According to RPBE//rev-vdW-DF2, the Ru(CH₃)Cl₃/Ru(0001) adsorption system (remark: the same calculation in rev-vdW-DF2 missed its lab check) has an energy of formation from Ru(s), CH₄(g), HCl(g) and H₂(g) of -0.57 eV.
According to CCSD(T)//ωB97X-D3(BJ), the gas-phase electron-impact dissociative ionization Zn(allyl) + e⁻ → Zn⁺ + allyl + 2e⁻ (remark: not checked against measurements) has a 0 K thermochemical limit for the reaction of 9.53 eV.
At the a collision-limit estimate on CCSD(T)//PBE0-D3(BJ) with Lindemann falloff level, the gas-phase reaction Mo(CH2CHCH2)4 → Mo(CH2CHCH2)3 + CH2CHCH2 (remark: not checked against measurements; the program warned about an electronic state) shows an upper-limit log10 k (k in s⁻¹) at 300 °C with 100 Pa of N₂ as bath gas of 1.1.
At the LC-ωPBE-D3(BJ)/SMD//B3LYP-D4 with no outer waters and a literature proton hydration energy level, the aqueous equilibrium [MoO2(HPO4)(OH)(H2O)2]⁻ ⇌ [MoO2(PO4)(OH)(H2O)]²⁻ + H2O + H⁺ (ligand, in any protonation state: phosphate) (remark: the same calculation in ωB97M-V/SMD missed its lab check; the method's mean absolute error on like measurements is 4.1 log units) shows a pKa (25 °C) of 5.6.
According to LAK ΔSCF on r2SCAN geometries, a Zr atom (bonded to 8 O at 2.00 to 2.63 Å; bonded to the added O; 3.4 Å into the monoclinic ZrO2(010) from the electrode's outer plane) at interstitial O (1.8 Å into the monoclinic ZrO2(010) from the electrode's outer plane) in a stack of TiN(001)/m-ZrO₂(010)/TiN(001) stack with 5.5 extra O atoms per nm² (remark: atoms' shifts narrowly missed their lab check; one small model of the interface; includes a wider rearrangement of the stack; without the defect, a final state screened by an electron from the metal, up to 1 eV under the poorly screened one; a final state screened by an electron from the metal, up to 1 eV under the poorly screened one) has an EB(Zr 3d, with defect) − EB(Zr 3d, same atom without defect) of 0.17 eV.
According to DFT (r2SCAN), an O atom (bonded to 2 Ga and 1 Zn; 2.70 Å from the defect) at interstitial H (charge -1; as H on metal; nearest metals In at 1.7 Å, Zn at 2.8 Å, Ga at 3.6 Å and Ga at 3.8 Å) in amorphous InGaZnO4 of low density (4.75 g/cm³) (remark: such values missed their lab check; a learned potential made the glass; usually not the lowest form at this charge) has a ¹⁷O quadrupolar coupling constant C_Q of 5.91 MHz and an electric-field-gradient (EFG) asymmetry η of 0.64.
According to r2SCAN+rVV10, single Au atom on freestanding pristine graphene (remark: not checked against measurements) has an Eb for penetration through the sheet, from the landing site of 10.53 eV.
At the harmonic transition-state theory on RPBE//rev-vdW-DF2 level, the elementary step CH₃NH* + * → CH₃N* + H* on Mo(111) shows a 200 °C forward rate constant, log10(k/s⁻¹) of 4.1, a 300 °C forward rate constant, log10(k/s⁻¹) of 5.7, a 400 °C forward rate constant, log10(k/s⁻¹) of 6.9 and a 300 °C reverse rate constant per site at unit coverages, log10(k/s⁻¹) of 3.9.
According to LAK on r2SCAN geometries, an O atom (bonded to 2 In, 1 Ga and 1 Zn; 3.50 Å from the defect) at interstitial H (charge -1; as a hydroxyl; nearest metals In at 2.5 Å, Zn at 2.6 Å, In at 2.7 Å, In at 2.7 Å and In at 3.0 Å) in a-InGaZnO (In:Ga:Zn = 4:1:1) (remark: such values missed their lab check; a learned potential made the glass; it may ionize in a larger cell; metals trap two of the electrons, and in HSE06 such forms are almost never as stable as charge +1) has a ¹⁷O quadrupolar coupling constant C_Q of -2.04 MHz.
According to harmonic transition-state theory on r2SCAN+rVV10//rev-vdW-DF2, the reaction Ti(N(CH3)2)2(CH3)Cl* → Ti(N(CH3)2)2Cl* + CH3* on Al-terminated Al3Ti(110) (remark: the same calculation in rev-vdW-DF2 missed its lab check on barriers) has a 200 °C forward rate constant, log10(k/s⁻¹) of 7.7, a 300 °C forward rate constant, log10(k/s⁻¹) of 8.7, a 400 °C forward rate constant, log10(k/s⁻¹) of 9.4 and a 300 °C reverse rate constant per site at unit coverages, log10(k/s⁻¹) of 5.4.
According to rev-vdW-DF2, Al(CH3)3 adsorbed on Al-terminated θ-CuAl2(001) precovered with 1.6 dmap per nm² (1.83 nm² cell, dmap: 1-dimethylamino-2-propoxide) has a net QTAIM charge on the adsorbate of -0.29 e, a Δφ on adsorption of 0.68 eV and a highest unscaled harmonic adsorbate frequency ω_max of 2988 cm⁻¹.
According to ωB97M-V//PBE0-D3(BJ), the gas-phase reaction AlEt3 + H2S → AlEt2(SH) + C2H6 (remark: not checked against measurements) has a ΔH(298 K) of reaction of -130.9 kJ mol⁻¹, a G(products) − G(reactants) at 298 K and 1 bar of -130 kJ mol⁻¹, a G(products) − G(reactants) at 500 K and 1 bar of -130 kJ mol⁻¹ and a G(products) − G(reactants) at 700 K and 1 bar of -131 kJ mol⁻¹.
At the harmonic transition-state theory on RPBE//rev-vdW-DF2 level, CH₃CH₂CH₃* → CH₃CH₂CH₂* + H* on the Al-terminated Al₃Ta(110) surface shows a 300 °C reverse rate constant per site at unit coverages, log10(k/s⁻¹) of 3.5 and a common logarithm of the reaction probability per molecule striking the surface from the gas at 300 °C of -19.5.
According to harmonic transition-state theory on optB88-vdW//rev-vdW-DF2, the reaction CH3CHCH* → CH3CCH* + H* on Ni(111) (remark: the same calculation in rev-vdW-DF2 missed its lab check on barriers) has a 200 °C forward rate constant, log10(k/s⁻¹) of 9.6, a 300 °C forward rate constant, log10(k/s⁻¹) of 10.1, a 400 °C forward rate constant, log10(k/s⁻¹) of 10.5 and a 300 °C reverse rate constant per site at unit coverages, log10(k/s⁻¹) of 4.4.
According to DFT (r2SCAN), an In atom (bonded to 4 O; to 5 O without the defect; 3.34 Å from the defect) at an O vacancy (charge +2; the missing O was bonded to 3 In; nearest metals In at 2.1 Å, In at 2.5 Å, In at 3.3 Å, In at 3.4 Å and In at 3.5 Å) in In₂O₃ in the amorphous state (remark: not checked against measurements; a learned potential made the glass; includes a lasting rearrangement of the glass; without the cell's charged background, about 0.2 eV higher per unit of positive charge; with the core hole its sign may differ) has an initial-state In 1s binding energy relative to the average for indium in the defect-free film of 0.24 eV and an initial-state contribution to the In 1s binding energy shift, referenced to the same atom with no defect present of 0.42 eV.
According to r2SCAN on r2SCAN+rVV10 geometries, the 180° polarization domain wall on (112̄0) in wurtzite-structure Zn₀.₅₈₃Mg₀.₄₁₇O (armchair IDB, one randomly generated alloy supercell, N = 240 sites) (remark: not checked against measurements) has a domain wall formation energy per unit area of 175 mJ/m² and a mean areal energy barrier for flat-wall motion over one step of 128 mJ/m².
According to PBEsol (partly with r2SCAN force constants) + T-matrix and Boltzmann transport, Nb on In's site in zinc-blende InP (F-43m) (charge +2, no free-carrier scattering, 1e20 defects/cm³) (remark: the same calculation in r2SCAN missed its lab check on dopants that give free carriers; the defect's scattering is probably a little low; from a small supercell, whose images affect the defect strongly) has a ⟨τph-def⁻¹⟩ at 0.5 THz (IFC perturbation only) of 0.11 ns⁻¹, a ⟨τph-def⁻¹⟩ at 1 THz (IFC perturbation only) of 3.6 ns⁻¹, a ⟨τph-def⁻¹⟩ at 1.5 THz (IFC perturbation only) of 44 ns⁻¹, a ⟨τph-def⁻¹⟩ at 2 THz (IFC perturbation only) of 70 ns⁻¹ and a ⟨τph-def⁻¹⟩ at 3 THz (IFC perturbation only) of 24 ns⁻¹.
According to B3LYP-D4/C-PCM with 12 explicit outer waters, aqueous [MoF6]²⁻ (octahedral, triplet) has a d_avg(Mo–F) of 1.973 angstrom, a total number of HBs donated to the outer solvating waters of 0.00 and a number of solute–outer water hydrogen bonds with the solute as acceptor of 6.
According to DFT (PBEsol), the open step along [11-2] on the (111) surface of CoSi₂ (cobalt disilicide) (Co atom with 4 neighbours inside a radius of 2.76 Å, unreconstructed fluorite lattice, single-height step modelled by a stepped (375) surface, terraces 9.4 Å across capped by a whole Si-Co-Si triple layer, third most favourable edge in PBEsol with chemical potentials halfway between their limits, 4-coordinate Co as its most undercoordinated atom, 1 Si atom missing per repeat compared with the bulk and terraces) has an outward displacement from the bulk position normal to the vicinal surface of -0.16 angstrom, an average bond length change relative to bulk of -2.9 % and an occupied d-band center relative to the Fermi level of -1.56 eV.
At the harmonic transition-state theory on optB88-vdW//rev-vdW-DF2 level, SiBrI₃* → SiBrI₂* + I* on the Si-terminated TaSi₂(101̄2) surface (remark: the same calculation in rev-vdW-DF2 missed its lab check on barriers; the surface itself rearranges) shows a 300 °C reverse rate constant per site at unit coverages, log10(k/s⁻¹) of -2.7.
At the r2SCAN+rVV10 level, an MFM capacitor at 0 V (ferroelectric: tetragonal P4mm PbTiO₃ (001), both electrodes: Pt (001)) (16 cation planes thick, ending in TiO2 below and PbO above, fcc Pt strained to fit the film, abrupt single-domain model, polarized toward the top interface, planes counted from the interface that the polarization points away from) (remark: not checked against measurements) shows a DOS at the Fermi level in cation layer 1 of 0.038 per eV per cation, a DOS at the Fermi level in cation layer 2 of 0.0033 per eV per cation, a DOS at the Fermi level in cation layer 3 of 0.00088 per eV per cation, a DOS at the Fermi level in cation layer 4 of 7.1e-05 per eV per cation, a DOS at the Fermi level in cation layer 5 of 2.4e-05 per eV per cation and a DOS at the Fermi level in cation layer 6 of 4.8e-06 per eV per cation.
According to DFT (LDA), AlN (wurtzite), B content 8.33% of all cation sites, adjacent basal planes filled in turn by B (free of stress, Al₄₄B₄N₄₈ per cell, coherent 180° polarization switching through the hexagonal layered form) (remark: the same calculation in r2SCAN+rVV10 missed its lab check; real films switch at far lower fields) has an Ec (intrinsic, max. path slope, forward) of 31.8 MV/cm and a backward-switching intrinsic Ec, from the steepest gradient of the energy–polarization path of 31.8 MV/cm.
According to CCSD(T)//ωB97X-D3(BJ), Cl⁻ production by DEA to gas-phase LaFCl₂ with LaFCl as the neutral fragment (remark: not checked against measurements) has a 0 K thermochemical limit for the reaction of 1.76 eV.
According to CCSD(T)//ωB97X-D3(BJ), the gas-phase dissociation IrOBr3 → IrBr3 + O (remark: not checked against measurements; some of this molecule's thresholds have a large triples correction) has a bond strength (BDE, 0 K) of 4.11 eV.